{"compound": "MnCrFe8B4Si2", "space_group": "I4/m", "method": "PBE", "remark": "doubtful: it includes the strain energy of another functional's geometry", "energy of mixing from MnFe4B2Si and CrFe4B2Si in the I4/mcm structure [meV/atom]": 2.357}